DFT results

formula; space group; theory; mean distance from Mo to its 9 nearest neighbours [Å]; mean distance from W to its 9 nearest neighbours [Å]
monoclinic ordered NbMo₀.₂₅W₀.₇₅B; Cm; r2SCAN; 2.750; 2.750